Simulation summary

Hf<sub>2</sub>Ti<sub>2</sub>CN<sub>3</sub> (R-3m), (11-20) surface, film thickness 4.7 Å by PBE => workfunction 3.5 eV
face-centered cubic platinum, substitutional manganese (MnPt), substitution level 1/27 by PBEsol => cell spin magnetic moment 4.908 Bohr magnetons, largest atomic spin magnetic moment 3.662 Bohr magnetons
Y<sub>2</sub>Pt<sub>2</sub>BiSb (R3m), (11-20) surface, film thickness 9.4 Å by rVV10 => electron affinity 3.8 eV
WMoO6 (Pmc21) by rev-vdW-DF2 => orientationally averaged effective hole mass (harmonic average) 1.745 m0
Li<sub>2</sub>NbBiO<sub>6</sub> (R-3), hafnium substitutional on niobium (HfNb), substitution level 1/4 by PBEsol => cell spin magnetic moment 0.963 Bohr magnetons, largest atomic spin magnetic moment 0.061 Bohr magnetons
Na3Ag2Cl5 (R-3m) by PBE => bulk elastic modulus 30 GPa
Ba<sub>3</sub>Si<sub>4</sub> (P4<sub>2</sub>/mnm), cesium substitutional on barium (CsBa) (site 2 of 3), substitution level 1/12 by PBEsol+D3(BJ) (remark: doubtful) => cell spin magnetic moment 0.336 Bohr magnetons, largest atomic spin magnetic moment 0.042 Bohr magnetons
NiFe, slab model of the (110) surface, roughly 9 Å in thickness, a {100} face of the cubic parent, outermost iron substituted with ruthenium by PBE => workfunction 4.8 eV
CuC<sub>2</sub>N<sub>2</sub>S<sub>2</sub> (P-1), neutral sulfur vacancy (VS), 28-atom host supercell by PBE+D3(BJ) => average outward displacement of the defect's nearest neighbors 0.145 Å, maximum displacement of a host atom from its unrelaxed position 0.592 Å
ScVTa<sub>2</sub>O<sub>8</sub> (Imm2) by PBEsol => largest atomic spin magnetic moment 1.680 Bohr magnetons, E<sub>mix</sub> (ref. VTaO<sub>4</sub> and ScTaO<sub>4</sub>, both I41md) 23.88 meV/atom
BN (boron nitride) (Fmm2), neutral boron vacancy (VB), 24-atom simulation cell, B-rich chemical potentials by r²SCAN+rVV10 (remark: doubtful: it includes the strain energy of another functional's geometry) => energy of formation 10.3 eV
TaP<sub>2</sub> (tantalum diphosphide) (C2/m), (100) surface, film thickness 3.9 Å by LDA => workfunction 4.2 eV
Na3Ba3Bi2P (P-6) by SevenNet-l3i5 (machine-learned potential) => G<sub>VRH</sub> 14.12 GPa, isotropic Young's modulus in the Voigt–Reuss–Hill (VRH) scheme 36.40 GPa, highest Γ-point phonon frequency of the simulation cell 153.3 cm^-1, E<sub>mix</sub> (ref. NaBaP and NaBaBi, both P-62m) 16.81 meV/atom, ν (Hill average) 0.289, aggregate compressional wave velocity V<sub>P</sub> 3.100 km s⁻¹
CaH2O2 (P-3m1), sheet, 1 layer by HSE06@PBE => calculated VBM–CBM gap 5.4 eV
Ni<sub>7</sub>Pt (Fm-3m) by PBE => cell parameter a 7.186 Å
AlIn<sub>4</sub>GaSe<sub>6</sub>, nanosheet by PBE => formation energy -0.6 eV atom⁻¹